Simulation summary

Compound; System; Theory; Remark; Result
the reaction cyclo[CH(SiCl3)CHCHCHCH]* → (Cp)* + SiCl3* on Si/Ti-terminated C54-TiSi2(131) (axes a < b < c); -; r²SCAN+rVV10//rev-vdW-DF2; not checked against measurements; reaction energy (each species adsorbed separately) -2.11 eV
H-Ge(110) surface with each top Ge atom singly terminated; etch step F2(g) → 2 F (together on the site's own Ge), with the surface's Ge-Ge (the named bond) and Ge-F parted, and Ge-F formed (the first reaction of F2 near the Ge-Ge back bond of (*Ge)(*GeH)2GeF), cell area 1.36 nm²; HSE06-D3(BJ)//r²SCAN+rVV10 with a ωB97M-V cluster correction; not checked against measurements; reaction energy (from the separated reactants to the product) -6.19 eV